Computed values

Ti<sub>2</sub>WCu [No. 225] by DFT-r2SCAN → unscreened plasma energy of free electrons 4.50 eV, lowest plasmon 15.09 eV, plasmonic quality −ε1/ε2 at 633 nm 0.23, sunlight absorbed by an opaque piece 36 %, daylight through a 10 nm film 20 %, mean interband ε2 from 800 to 2500 nm 56
Li<sub>6</sub>V<sub>2</sub>O<sub>7</sub> [No. 2] by DFT-HSE06 → calculated least direct gap 3.09 eV
Y<sub>2</sub>Rh<sub>2</sub>Cu [No. 71] by DFT-r2SCAN → elastic constant (C11) 167 GPa, elastic constant (C12) 114 GPa, elastic constant (C13) 78.3 GPa, elastic constant (C22) 173 GPa, elastic constant (C23) 72.2 GPa, elastic constant (C33) 183 GPa
YGa3Al2 [C2/c] by DFT-r2SCAN → colour CIELAB (L*) 86, colour CIELAB (a*) 0.00, colour CIELAB (b*) 0.00, colour CIELAB (C*) 1
ZrNi<sub>2</sub>Pt [No. 63] by DFT-r2SCAN → nearest neighbours (Ni–Pt) 2.57 Å, nearest neighbours (Zr–Ni) 2.65 Å
Pb<sub>6</sub>O<sub>4</sub>(BO<sub>3</sub>)(NO<sub>3</sub>) [No. 59] by r2SCAN+rVV10 → hole density of states mass 8.4 m_e, effective density of valence states at 300 K 6.1e+20 per cm³, distance to the next valence band 0.00 eV
C<sub>22</sub>H<sub>36</sub>F<sub>8</sub>I<sub>2</sub>N<sub>2</sub>O<sub>2</sub> [No. 2] by r2SCAN+rVV10 → volume 9 Å³/atom
LiV<sub>3</sub>O<sub>8</sub> [No. 11] by DFT-r2SCAN → electrons per atom (filled shells, V 3d) 2.9, band centre from the valence band top (filled shells, V 3d) -3.30 eV, electrons per atom (filled shells, O 2p) 4.7, band centre from the valence band top (filled shells, O 2p) -2.37 eV
HfNbZn<sub>4</sub> [No. 216] by DFT-r2SCAN → plasma frequency 2.65 eV, rms Fermi velocity 2.76 ×10⁵ m/s, resistivity times mean free path 21.4 ×10⁻¹⁶ Ω m²
K<sub>3</sub>Ge<sub>2</sub>I<sub>7</sub> [No. 139] by r2SCAN+rVV10 → volume 41 Å³/atom
CaAl11 [I41/amd] by DFT-r2SCAN → mean Bader charge (Ca) 1.39 e, mean Bader charge (Al) -0.13 e
MnPdPtCu [No. 216] by DFT-r2SCAN → nearest neighbours (Mn–Pt) 2.63 Å, nearest neighbours (Pd–Cu) 2.63 Å
Hf<sub>9</sub>Mo<sub>4</sub>Ni [No. 194] by DFT-r2SCAN → shear modulus 54.8 GPa, Young's modulus 147 GPa, Poisson ratio 0.34, density 12.4 g/cm³, hydrostatic bulk modulus 149 GPa, universal anisotropy index 0.01
K<sub>7</sub>SrBi<sub>2</sub>B<sub>15</sub>O<sub>30</sub> [No. 155] by DFT-r2SCAN → formation energy -2.5 eV/atom
Pd<sub>3</sub>PtB [No. 74] by DFT-r2SCAN → plasma frequency 5.05 eV, rms Fermi velocity 6.41 ×10⁵ m/s, resistivity times mean free path 12.8 ×10⁻¹⁶ Ω m², lowest plasma frequency 4.92 eV, highest plasma frequency 5.30 eV, resistivity times mean free path along best axis 11.3 ×10⁻¹⁶ Ω m²
Fe<sub>5</sub>O<sub>3</sub>F<sub>7</sub> [No. 5] by r2SCAN+U → net magnetic moment 0.0 μB/atom
SrLa<sub>2</sub>YSe<sub>4</sub> [No. 10] by r2SCAN+rVV10 → states at the Fermi level 0.48 per eV per atom
Rb<sub>4</sub>LiMn<sub>3</sub>Br<sub>12</sub> [No. 229] by r2SCAN+U+rVV10 → calculated whole band gap of the insulating spin 3.72 eV
Tb<sub>2</sub>Ru<sub>3</sub>Ge<sub>5</sub> [No. 72] by DFT-r2SCAN → formation energy -0.7 eV/atom
Sc<sub>2</sub>CrRe<sub>3</sub> [No. 166] by DFT-r2SCAN → states at the Fermi level 0.48 per eV per atom
SrTeS2 [C2/c] by DFT-HSE06 → calculated least direct gap 1.53 eV, calculated band gap with spin-orbit coupling 1.48 eV, calculated least direct gap with spin-orbit coupling 1.54 eV
Mo2IrB2 [Pnnm] by DFT-r2SCAN → mean Bader basin volume (Mo) 12.1 Å³, mean Bader basin volume (Ir) 16.6 Å³, mean Bader basin volume (B) 7.5 Å³
Cs2Pb2SeS2 [C2/m] by r2SCAN+rVV10 → mean Bader basin volume (Cs) 37.6 Å³, mean Bader basin volume (Pb) 29.3 Å³, mean Bader basin volume (Se) 38.6 Å³, mean Bader basin volume (S) 35.8 Å³
ZrNiCuAl [No. 186] by DFT-r2SCAN → permittivity at 633 nm (ε1) 13, permittivity at 633 nm (ε2) 17
Ba<sub>2</sub>Au<sub>4</sub>Ga<sub>3</sub>Ge [No. 115] by DFT-r2SCAN → unscreened plasma energy of free electrons 4.08 eV, least unscreened plasma energy over polarisations 2.61 eV, lowest plasmon 11.03 eV, plasmonic quality −ε1/ε2 at 633 nm 0.40, sunlight absorbed by an opaque piece 35 %, daylight through a 10 nm film 25 %
BaPt<sub>4</sub>Sb<sub>6</sub> [No. 15] by r2SCAN+rVV10 → formation energy -0.7 eV/atom
Mg<sub>2</sub>In<sub>2</sub>Te<sub>5</sub> [No. 164] by r2SCAN+rVV10 → energy above hull 20 meV/atom, cohesive energy 3.06 eV/atom, density 5.24 g/cm³, formation energy with spin-orbit coupling -0.674 eV/atom
Sm3CuGeS7 [P63] by DFT-r2SCAN → volume 21 Å³/atom
K<sub>5</sub>EuMo<sub>4</sub>O<sub>16</sub> [No. 10] by r2SCAN shifted to the HSE06 gap → refractive index at 589 nm (along b) 1.80, refractive index at 589 nm (at 30° from a) 1.82, refractive index at 589 nm (at 14° from c) 1.84
K3ScU2O9 [P-3m1] by DFT-r2SCAN → mean Bader basin volume (K) 17.5 Å³, mean Bader basin volume (Sc) 8.6 Å³, mean Bader basin volume (U) 14.1 Å³, mean Bader basin volume (O) 14.7 Å³
BaCeAg<sub>2</sub>Br<sub>8</sub> [No. 2] by r2SCAN+rVV10 → electron density of states mass 32 m_e, effective density of conduction states at 300 K 4.5e+21 per cm³, distance to the next conduction band 0.09 eV, hole mass 2.9 m_e, hole density of states mass 4.9 m_e, effective density of valence states at 300 K 2.7e+20 per cm³
YIr4Ge6 [I-42m] by DFT-r2SCAN (remark: metallic, and in good metals electrons carry most of the heat) → bulk over shear modulus 2.32, longitudinal sound speed 4.91 km/s, transverse sound speed 2.57 km/s, mean sound speed 2.87 km/s, Debye temperature 328 K, minimum lattice thermal conductivity 0.82 W/(m K)